{"formula": "reaction TaOF2⁺(g) → TaOF(g) + F⁺(g)", "xc": "ωB97M-V//ωB97X-D3(BJ)", "remark": "not checked against measurements; spin-contaminated", "fragmentation energy at 0 K [eV]": 15.07}
{"formula": "gas-phase dissociation TiF4(py)⁺ (in loosely held pieces) → TiF3(py) + F⁺", "case": "py: pyridine", "xc": "ωB97M-V//ωB97X-D3(BJ)", "remark": "not checked against measurements", "fragmentation energy at 0 K [eV]": 12.85}
{"formula": "gas-phase dissociation CoCp⁺ → Co + Cp⁺", "xc": "ωB97M-V//ωB97X-D3(BJ)", "remark": "not checked against measurements; unsure, as CCSD(T) disagrees", "fragmentation energy at 0 K [eV]": 4.66}
{"formula": "the gas-phase dissociation AsO2I⁻ → AsO2⁻ + I", "xc": "ωB97M-V//ωB97X-D3(BJ)", "remark": "not checked against measurements", "fragmentation energy at 0 K [eV]": 0.95}
{"formula": "reaction POI2⁺(g) → POI(g) + I⁺(g)", "xc": "ωB97M-V//ωB97X-D3(BJ)", "remark": "not checked against measurements", "fragmentation energy at 0 K [eV]": 2.56}
{"formula": "anion dissociation (ZrOF⁻ → ZrF⁻ + O, gas phase)", "xc": "ωB97M-V//ωB97X-D3(BJ)", "remark": "not checked against measurements", "fragmentation energy at 0 K [eV]": 8.22}
{"formula": "anion dissociation (AsH2I⁻ → AsHI⁻ + H, gas phase)", "xc": "ωB97M-V//ωB97X-D3(BJ)", "remark": "not checked against measurements", "fragmentation energy at 0 K [eV]": 2.50}
{"formula": "gas-phase fragmentation of the ReBr5⁻ anion to Br⁻ and neutral ReBr4", "xc": "ωB97M-V//ωB97X-D3(BJ)", "remark": "not checked against measurements; far from the other functionals", "fragmentation energy at 0 K [eV]": 2.69}